Calculated properties

Task: estimate the HSE06 result for the (100) facet of Ag2InGaSe2Te2 [#5] (t_film = 12.5 Å).
Answer: ionization potential 5.8 eV

Task: estimate the HSE06 result for a two-dimensional (2D) nanosheet of MnPt3O8.
Answer: ionization potential 8.3 eV

Task: estimate the WC result for the (11-20) facet of Ga2Al2BAs5 [#160] (t_film = 7.8 Å).
Answer: ionization potential 5.1 eV

Task: estimate the r²SCAN+D3(BJ) result for a sheet of Mo4Se7S [R3m] (2 layers) (remark: doubtful).
Answer: ionization potential 5.2 eV